MGGAC predicts that Ba2TlInBr5Cl (P1) (remark: doubtful) has a hole conductivity effective mass (directional harmonic mean) of 2.311 m_0.
rMS-RPBEl predicts that Sn2PtS4Se2 (C2/m) has a hole conductivity effective mass (directional harmonic mean) of 0.487 m_0.
r2SCAN predicts that ordered SrBr0.25Cl1.75 (P-43m) (remark: doubtful) has a hole conductivity effective mass (directional harmonic mean) of 1.102 m_0.
r2SCAN gives Li4S3OH4 (Pm) a hole conductivity effective mass (directional harmonic mean) of 0.945 m_0 and a maximum zone-centre vibrational frequency of the computational cell of 3719 cm^-1.
r²SCAN+D3(BJ)-ATM gives IrPTe (P213) a hole conductivity effective mass (directional harmonic mean) of 0.347 m_0.
LDA gives Mg4ZnO5 (R-3m) a hole conductivity effective mass (directional harmonic mean) of 1.544 m_0.
HSE06 predicts that CuAl3Ga2O8 (Imm2) (remark: doubtful) has a hole conductivity effective mass (directional harmonic mean) of 6.146 m_0.
LDA predicts that In3Ga2AlN6 (P3m1) has a hole conductivity effective mass (directional harmonic mean) of 0.259 m_0.